Calculated properties

[HSE06 + spin-orbit coupling] Al0.25Ga0.75N/In0.125Ga0.875N on GaN(0001): electron barrier from the first layer into the second = -0.620 eV, calculated first layer's gap = 3.68 eV, calculated second layer's gap = 2.75 eV
[r²SCAN] Ta3CoB5 in P-62m: net moment = 0.00 μB per atom
[r²SCAN+rVV10] cubic LaCd(100)/cubic SrO(100) stack (remark: this method failed a lab check: work of separation): work of separation = 0.845 J/m²
[r²SCAN+rVV10 with HSE06 band edges] PbFCl-type NdOCl(001) covered by cubic Fe(100) (remark: this method failed a lab check: a barrier's change between two metals on one substrate; 4f levels left out): electron barrier = 1.78 eV, hole barrier = 4.16 eV
[r²SCAN] ZrCoSi in Pnma: volume = 14.8 Å³ per atom
[r²SCAN with HSE06 band edges] GaAs(100)/ScSi interface (remark: this method failed a lab check: a barrier's change between two contacts on one III–V crystal; this method failed a lab check: a barrier's change between two nitrides or other such compounds on Si or Ge): electron barrier = 0.342 eV, hole barrier = 0.883 eV
[r²SCAN+rVV10 with HSE06 band edges] film of Ir(001) on HfO2(101) (tetragonal zirconia structure): electron barrier = 3.13 eV
[r²SCAN+rVV10 with HSE06 band edges] Cmcm Sr2Ta2O7(010) on C2/c ZrMo2O8(001): valence offset (film less substrate) = 0.606 eV, conduction offset (film less substrate) = 0.633 eV